First-principles data

Calculations on ordered Sc₀.₇₅Al₀.₂₅N (C2/m) with r2SCAN yield an average volume per atom of 10.7 A^3/atom.
Calculations on Mg₂PtAg (Fm3̄m) with LDA yield a density of states within about 0.2 eV of the Fermi energy of 0.307 states/eV per atom and an average vF of 10.56 10⁵ m/s.
Calculations on Be2Zn3CdSe2Te4 (C2) with vdW-DF2 yield an average volume per atom of 28.2 A^3/atom.
Calculations on Ag₂InSnSb₂ (R3m) with PBEsol yield a density ρ of 7.676 g/cm^3, a ⟨dNN⟩ of 2.845 Å, a unit-cell edge length a of 4.856 Å, a c lattice constant of 22.01 Å and an average of the 8 shortest interatomic distances from the Ag site of 2.904 Å.
Calculations on Ca2Cu3Si (R-3m) with vdW-DF2 yield an average volume per atom of 18.7 A^3/atom.
With r2SCAN, we obtain for CaAu₂Si₂ (I4/mmm) (at the lattice parameters of CaAu₂Ge₂) (remark: without LO-TO splitting) an ω_max(Γ) of 361 cm⁻¹.
With MACE-MPA-0 (machine-learned potential), we obtain for BaSr₃Mg₂Sb₄ (Cm) an average volume per atom of 35.5 A^3/atom.
With rVV10, we obtain for Hf3S4Se2 (Cm) a hole conductivity effective mass (directional harmonic mean) of 0.420 m_0, a polycrystalline shear modulus in the Voigt-Reuss-Hill approximation of 24.26 GPa, a Young's modulus (Voigt–Reuss–Hill average) of 59.98 GPa, an ω_max(Γ) of the simulation cell of 307.5 cm⁻¹ and a Poisson's ratio (Voigt–Reuss–Hill average) of 0.236.